DFT results

Compound & Symmetry & System & Method & Remark & Result \\
\hline
methylated amorphous SiO2 (a model of SiOCH), with 2.8 Si-CH3 and 1.4 OH per nm², carrying the product of O-H* + Ru(EtCp)(dmpd) → O-Ru(EtCp)* + Hdmpd & - & reaction Ru(EtCp)* + H2 → RuH* + EtCpH, in-plane cell area 1.45 nm², pressure of the gas 10 Pa & transition-state theory on optB88-vdW//r2SCAN+rVV10 & not checked against measurements; a structure isn't fully relaxed; from a constrained structure, not a true saddle; one patch of a glass that a learned potential made; the precursor's own reaction is doubtful; the slab may have a lower form; with estimated vibrations & log10(net TOF / s⁻¹) at 150 °C, without competing reactions -38.5; log10(net TOF / s⁻¹) at 250 °C, without competing reactions -29.6; log10(net TOF / s⁻¹) at 350 °C, without competing reactions -23.7; log10(net TOF / s⁻¹) at 450 °C, without competing reactions -19.4 \\
amorphous indium-zinc oxide (1:3 In:Zn) & - & O atom (bonded to 2 In and 2 Zn; 3.81 Å from the defect) at an O vacancy (charge +2; the missing O was bonded to 2 In and 2 Zn; nearest metals Zn at 1.8 Å, Zn at 2.4 Å, In at 2.6 Å, Zn at 2.6 Å and In at 2.7 Å) & LAK on r2SCAN geometries & such values missed their lab check; a learned potential made the glass & ¹⁷O QCC (C_Q) 2.10 MHz \\
gaseous AlBr2 & - & - & PBE0-D3(BJ) & - & d_Al-Br (central atom-ligand bond) 2.262 Å; IAO charge on the central Al 0.57 e; central-atom Al charge from Bader charge analysis 1.55 e \\
AlH3 + ScBr3 → AlH3Br + ScBr2 reaction with all species adsorbed on Al/Sc-terminated Al3Sc(111) & - & - & harmonic transition-state theory on optB88-vdW//rev-vdW-DF2 & the same calculation in rev-vdW-DF2 missed its lab check on barriers; the saddle is only one stage's, and another may be higher; DFT didn't follow the whole path & log10 of the forward rate constant in s⁻¹ at 200 °C, per site at unit coverages 0.9; log10 of the forward rate constant in s⁻¹ at 300 °C, per site at unit coverages 3.1; log10 of the forward rate constant in s⁻¹ at 400 °C, per site at unit coverages 4.7 \\
amorphous Si3N4 with 4.3 NH2 and 4.3 NH per nm² & - & reaction Ru(tmm)(CO)3 → Ru(tmm)(CO)2* + CO (Ru(tmm)(CO)3 = tricarbonyl(trimethylenemethane)ruthenium) at a full inhibitor layer of trichloro(propyl)silane (bound by Si(nPr)Cl3 + H* → SiC3H7Cl2* + HCl; 2.6 per nm²), 1.16 nm² cell & r2SCAN+rVV10 & not checked against measurements; its edge-sharing tetrahedra may be unusually reactive; one patch of a glass that a learned potential made; the slab has a lower form & final-state energy with products adsorbed, relative to reactants at infinite separation 1.23 eV; energy of the separated products relative to the separated reactants 1.40 eV \\
isolated neutral In–Hf atom pair & - & most stable electronic state found, E = 0 for the dissociated atoms & scalar-relativistic r2SCAN & not checked against measurements & pair interaction energy at an interatomic distance of 0.9 Å 417.8 eV; pair interaction energy at an interatomic distance of 1 Å 261.6 eV \\
clean Co(0001) surface & - & reaction MoCl5 → MoCl4* + Cl* at a full inhibitor layer of acetylacetone (enol) (bound by Hacac → C5H7O2* + ½ H2; 2.7 per nm²), less one molecule per cell,, 1.47 nm² of surface per supercell & rev-vdW-DF2//r2SCAN+rVV10 & not checked against measurements & transition-state energy relative to the separated reactants -3.05 eV; E_TS − E_IS, with the adsorbed state as initial state (IS) 0.94 eV; final-state energy with products adsorbed, relative to reactants at infinite separation -3.37 eV \\
Br⁻ + Ir(CO)3⁺ ion-pair channel of gas-phase IrBr(CO)3 under electron impact & - & - & B2GP-PLYP-D3(BJ)//ωB97X-D3(BJ) & not checked against measurements & thermochemical threshold at 0 K 8.06 eV \\
GaN(0001), with three Cl for every four top Ga atoms & - & top Ga atom (originally bonded to 3 N and 2 Cl) carrying 1 acac (the surface has 1 Cl fewer), periodic surface cell, 1.05 nm² in area & r2SCAN+rVV10 & the polar slab has an unscreened field & Bader charge of the Ga atom 1.77 e; total ligand charge from Bader analysis -0.65 e; outward displacement Δz of the gallium atom 0.02 Å; shortest surface bond of the Ga atom 1.96 Å; number of bonds still linking the Ga atom to the surface 3 \\
an isolated pair of neutral Li and As atoms & - & lowest electronic state found, spin-unrestricted & scalar-relativistic r2SCAN & - & number of unpaired electrons (n_α − n_β) at r = 0.35 Å 0.00; number of unpaired electrons (n_α − n_β) at r = 0.4 Å 0.00; number of unpaired electrons (n_α − n_β) at r = 0.45 Å 0.00; number of unpaired electrons (n_α − n_β) at r = 0.5 Å 0.00; number of unpaired electrons (n_α − n_β) at r = 0.6 Å 0.00; number of unpaired electrons (n_α − n_β) at r = 0.7 Å 0.00 \\
ScAl7N8 & Cm & Ti on Sc's site, an ordered alloy & r²SCAN & - & nearest-neighbor Ti-N distance (charge state -1) 2.04 Å; off-centre displacement of the Ti atom at charge -1 0.20 Å \\
aqueous cleavage of the Si-Ge bond of Si(OSiH3)2(GeH3)-GeH3 (a cluster model of SiGe under its native oxide) by HF & - & with 3 extra explicit water molecules and 1 M etchant, via an associative route & ωB97M-V/SMD//B3LYP-D4 & this method missed its lab check & reactant complex (RC) electronic energy relative to infinitely separated reactants -28.0 kJ mol⁻¹; relative electronic energy of TS1 (Si–F formation and 2 H transfers, separated reactants taken as zero) -9.4 kJ mol⁻¹; relative electronic energy of the first intermediate (adduct, separated reactants = 0) -20.4 kJ mol⁻¹; second-step (Si–Ge bond scission) transition-state electronic energy relative to the reactants at infinite separation 1.8 kJ mol⁻¹; E_elec rel. to isolated reactants (2nd intermediate, bond broken, new group on centre) -21.9 kJ mol⁻¹; electronic energy of the third transition state (hydrogen transfer) with respect to the separated reactants -20.3 kJ mol⁻¹ \\